Computed values

When a Si dangling bond (backed by three Si) near the interface of Hf0.5Zr0.5O2/SiO2 on Si(001) (0.6 Å into the Si from interface 1, the upper (001) face of Si against SiO2) is calculated with r²SCAN (remark: one site in one model; the same calculation in HSE06 failed its lab check), the 0/-1 CTL with respect to the VBM of Si is 0.56 eV.
When one adsorbed Rh atom on the bare (110) surface of RuAl (before reaction with the surface) is calculated with GGA-PBEsol (remark: the same calculation in r2SCAN+rVV10 missed its lab check), the atomic binding energy to the surface, referenced to the atom in vacuum (positive if bound) is 5.72 eV.
When an isolated slab with 8 metal-atom layers built from bulk P42/nmc Hf0.5Zr0.5O2 in the (112) orientation (orientation given for a 3.6 Å × 3.6 Å × 5.2 Å cell, alternating hafnium and zirconium planes, biaxial strain ε = -3%, bare surfaces) is calculated with r²SCAN+rVV10 (remark: not checked against measurements; the film left that phase as it relaxed, and what it became depends on the search), the layer-averaged cation Bader charge (cation layer 1 from the surface, mean of top and bottom) is 2.60 e, the layer-averaged cation Bader charge (cation layer 2 from the surface, mean of top and bottom) is 2.64 e, the layer-averaged cation Bader charge (cation layer 3 from the surface, mean of top and bottom) is 2.67 e and the layer-averaged cation Bader charge (cation layer 4 from the surface, mean of top and bottom) is 2.67 e.
When AlMe3 adsorbed on bare tetragonal W2N(001), of the β-Mo2N type (non-dissociative adsorption, θ = 0.68 nm⁻²) is calculated with r²SCAN+rVV10 (remark: this method missed its lab check; the surface is metastable, as it has a lower form), the E(adsorbate/surface) − E(surface) − ½E(Al2Me6) is -2.54 eV.
When In adatom on free-standing 1L 1H-MoS2 with one V_Mo point defect is calculated with rev-vdW-DF2 on r²SCAN+rVV10 geometries (remark: not checked against measurements; a trap on the path costs more to leave; leaving the opening costs more), the out-of-plane migration barrier through the layer from the landing site is 0.06 eV.
We ran r²SCAN on glide on (11-22) with slip vector 1/3[-1-123] in scandium (space group P6_3/mmc, #194) and found that its modulus of the Burgers vector for this slip is 6.176 Å.
We ran ωB97M-V/SMD//B3LYP-D4 with 12 explicit outer waters and a learned potential's vibrations on the aqueous conversion of [Zn(C4H4O6)(H2O)5] (octahedral, singlet, ligand bound by 1 carboxyl O, protonated at alcohol O ×2) to [Zn(C4H4O6)(H2O)3] (octahedral, singlet, ligand bound by 1 alcohol OH and 2 carboxyl O, protonated at alcohol O and coordinated alcohol O) (balanced by liquid water; ligand, in any protonation state: L-tartrate) (remark: not checked against measurements; unsure by about 10 kJ/mol) and found that its change in standard Gibbs free energy at 25 °C is 8.0 kJ/mol.
When the aqueous cleavage of the Si-H bond of Si(GeH3)F2-H (a cluster model of SiGe) by HF (3 further explicit waters, etchant at 1 mol/L, associative path) is calculated with B3LYP-D4/C-PCM (remark: this method missed its lab check), the G(top) − G(bottom) at 25 °C for the two points that set the ωB97M-V barrier is 68.0 kJ/mol.